| Formula | Functional | V/N [Å³ per atom] |
|---|---|---|
| anti-CdI2-type dititanium oxide | DFT (PBEsol) | 11.9 |